Compound  Symmetry  System  Functional  Remark  Result  experimental value
zinc(II) selenide (ZnSe)  -  +1.2% shear strain between [110] and [001]  PBEsol  -  calculated minimum direct energy gap 1.207 eV  unstrained ZnSe (cubic, F-43m): band gap = 2.6 eV
C₂H₈ClNOGe  P1̄  at 4.5 GPa  HSE06+D3  -  maximum first-shell bond length around hydrogen 1.502 Å; volume change -23.69 %  -
Ge₂Sn₃ZnO₆  P4mm  -  rVV10  -  mean atomic volume 17 Å^3/atom  -
TaPd₇  I4/mmm  +1.5% biaxial strain in the (110) plane  EAM (force field)  -  E_strain 4.708 meV atom⁻¹; average in-plane stress (tensile positive) 3.252 GPa  -
BeHg₃S₄  P4̄3m  -  r2SCAN  -  CBM effective mass 0.11 mₑ  -
CoPdNi2Si4  Pm  +3% biaxial strain in the (001) plane  LDA  -  electronic density of states near the Fermi level (within about 0.2 eV) 0.288 states/eV per atom  -
Ni₄B  R3̄m  -  SevenNet-0 (machine-learned potential)  -  Voigt–Reuss–Hill shear modulus 36.09 GPa; VRH-averaged elastic modulus E 101.1 GPa; C11 226.8 GPa; C12 149.3 GPa; C13 124.2 GPa; C33 276.1 GPa  -
SnPbGe₄Si₁₀  Amm2  +1.5% biaxial strain in the (010) plane  GFN1-xTB (tight binding)  -  mean atomic volume 25 Å^3/atom  -
C3H3N7S3  P-1  -  rVV10  -  mean atomic volume 13 Å^3/atom  -
LaIr₂Ga₂  P4/nmm  -  r2SCAN  -  crystal density 11.63 g/cm³; average distance from each atom to its closest neighbor 2.658 Å; a-axis lattice constant 4.311 Å; c lattice constant 10.18 Å; d_avg (Ir site to first-shell neighbours) 2.512 Å  -
Cs₂FeBrF₆  I4/mmm  spins ferromagnetic  LDA+U  -  highest spin moment of any atom 3.905 μB  -
Tl4CdHgS4  P2/m  -  PBEsol  -  crystal density 7.865 g/cm³; average distance from each atom to its closest neighbor 2.588 Å; a-axis lattice constant 5.970 Å; lattice constant b 3.897 Å; c lattice constant 11.42 Å; lattice angle β of the conventional cell 91.02 deg  -
CaBi2HfO6  P-6m2  -  AM05  -  calculated band gap 0.8 eV  -
HfVF₆  Fm3̄m  -  r2SCAN  -  enthalpy of formation -3.7 eV per atom  -
Pt₃Ag₇  C2/m  -0.75% biaxial strain in the (001) plane  EAM (force field)  -  E_strain 1.113 meV atom⁻¹; average in-plane stress (tensile positive) -1.521 GPa  -
Y₂Zn₁₇  R3̄m  -  PBEsol+SOC  -  electronic density of states near the Fermi level (within about 0.4 eV) 0.239 states/eV per atom  -
Ti₂Ni₇  Fmmm  -  WC  doubtful: it includes the strain energy of another functional's geometry  enthalpy of formation -0.3 eV per atom  -
HfSiO4  I41/amd  -1% biaxial strain in the (001) plane  r²SCAN-L  -  calculated band gap 5.7 eV  unstrained HfSiO4 (amorphous): band gap = 6.0 eV
Ta4IrCu3  Pmmm  +1.5% uniaxial strain along [010]  HSE06  -  mean atomic volume 15 Å^3/atom  -
K2Ti4O9  C2/m  -2.4% uniaxial strain along [010]  SevenNet-l3i5 (machine-learned potential)  -  E_strain 3.899 meV atom⁻¹; axial stress under uniaxial loading (tensile positive) -3.740 GPa  -
Pd₆PbSb  P4/mmm  -  PBEsol  -  mean atomic volume 16 Å^3/atom  -
MgFeCl6  R-3  -  BLYP  -  net spin moment 0.5 Bohr magnetons per atom  -
Ti8Ir3Cu5  P4mm  -  LDA  -  electronic density of states near the Fermi level (within about 0.4 eV) 0.913 states/eV per atom  -
AgAu₅In₄Sb₄  P1̄  +1% biaxial strain in the (100) plane  r2SCAN  -  a-axis lattice constant 6.823 Å; lattice constant b 6.939 Å; c lattice constant 8.318 Å; crystal density 9.928 g/cm³; average distance from each atom to its closest neighbor 2.757 Å; shortest In–neighbor distance in the first coordination shell 2.782 Å  -